Calculated properties

Hf1 O4 Zr1 in Pc, no. 7, vacancy–Ga complex (Va$_\text{O}$–Ga$_\text{Hf}$), polar orthorhombic phase, Hf and Zr in alternate (001) planes, charge 0, spin 1/2, on the O site with 2 Hf and 1 Zr at a mean 2.11 Å, about C1 symmetry, nucleus: Zr with 6 O at 2.01 to 2.19 Å, 3.98 Å from the atom with the most spin | r2SCAN on HSE06 geometries (remark: this charge is never the stable one) | quadrupole interaction constant eQV_zz/h for zirconium-91 -73.4 MHz | N↑ − N↓ in the atom's Voronoi cell 0.067 electrons
monoclinic ZrO2 in P21/c, Cl on O's site next to Nb on Zr's site, charge 0, spin 1, on the O site with 3 Zr at a mean 2.09 Å, about C1 symmetry, nucleus: Zr with 6 O at 2.04 to 2.26 Å and 1 Cl at 2.62 Å, 3.6 Å from the atom with the most spin | r2SCAN on HSE06 geometries (remark: not checked against measurements) | quadrupole interaction constant eQV_zz/h for zirconium-91 -37.5 MHz